Calculated properties

DD-PBE0 on r²SCAN geometries run on zinc interstitial in methylated silica glass (SiCOH) with two methyls per three silicon atoms, total charge 0, sample mean over the set of cells (remark: not checked against measurements; the glass is a bond-switching model; a lower path may be missing) finished: migration energy barrier to a distance of 10 Å, referenced to the lowest site = 1.21 eV
PBEsol on r²SCAN geometries run on an extra Na atom in amorphous SiOCN with 11% H, charge +1, mean over cells (remark: not checked against measurements; the glass is a bond-switching model) finished: migration energy barrier to a distance of 10 Å, referenced to the lowest site = 0.84 eV
r²SCAN+rVV10 on r²SCAN geometries run on an extra Mo atom in amorphous GeSe2, charge 0, mean over cells (remark: not checked against measurements; a learned potential made the glass; an electronic state is unsure; the guest binds to a flaw of the glass in some cells; a lower path may be missing; a saddle is unconfirmed) finished: migration energy barrier to a distance of 10 Å, referenced to the lowest site = 3.32 eV
HSE06 on r²SCAN geometries run on interstitial metal atom, Sn, in a-SiN:H with hydrogen concentration of 20 at.%, total charge 0, sample mean over the set of cells (remark: not checked against measurements; the glass is a bond-switching model; a lower path may be missing; the guest binds to a flaw of the glass in some cells) finished: migration energy barrier to a distance of 10 Å, referenced to the lowest site = 3.06 eV
PBEsol on r²SCAN geometries run on amorphous TeO2 with one added Al atom, total charge +3, sample mean over the set of cells (remark: not checked against measurements; a learned potential made the glass; a saddle is unconfirmed; a lower path may be missing) finished: migration energy barrier to a distance of 10 Å, referenced to the lowest site = 3.00 eV
r2SCAN meta-GGA run on extra molybdenum atom in CH2-bridged organosilicate glass (SiCOH) with a CH2 bridge fraction of 0.25, total charge +1, sample mean over the set of cells (remark: not checked against measurements; the glass is a bond-switching model; an electronic state is unsure) finished: migration energy barrier to a distance of 10 Å, referenced to the lowest site = 1.09 eV
PBEsol on r²SCAN geometries run on additional molybdenum atom in an amorphous SiBCN matrix containing 8% hydrogen, total charge 0, sample mean over the set of cells (remark: not checked against measurements; the glass is a bond-switching model; the guest binds to a flaw of the glass in some cells; a lower path may be missing) finished: migration energy barrier to a distance of 10 Å, referenced to the lowest site = 5.02 eV
HSE06 on r²SCAN geometries run on amorphous HfO2 with one added Al atom, total charge +3, sample mean over the set of cells (remark: not checked against measurements; a learned potential made the glass; may be too low, as a lower state was found; a lower path may be missing) finished: migration energy barrier to a distance of 10 Å, referenced to the lowest site = 3.81 eV
r²SCAN+rVV10 on r²SCAN geometries run on amorphous LaAlO3 with one added Na atom, total charge +1, sample mean over the set of cells (remark: not checked against measurements; a learned potential made the glass) finished: migration energy barrier to a distance of 10 Å, referenced to the lowest site = 1.90 eV
HSE06 on r²SCAN geometries run on amorphous Si2N2O with one added Mg atom, total charge 0, sample mean over the set of cells (remark: not checked against measurements; a learned potential made the glass; a lower path may be missing; the guest binds to a flaw of the glass in some cells) finished: migration energy barrier to a distance of 10 Å, referenced to the lowest site = 3.24 eV
DD-PBE0 on r²SCAN geometries run on added cobalt atom in borosilicate glass with B:Si = 4:15, total charge 0, sample mean over the set of cells (remark: not checked against measurements; the glass is a bond-switching model; an electronic state is unsure) finished: migration energy barrier to a distance of 10 Å, referenced to the lowest site = 1.39 eV
r²SCAN+rVV10 on r²SCAN geometries run on amorphous Ta2O5 with one added In atom, total charge +3, sample mean over the set of cells (remark: not checked against measurements; a learned potential made the glass) finished: migration energy barrier to a distance of 10 Å, referenced to the lowest site = 2.15 eV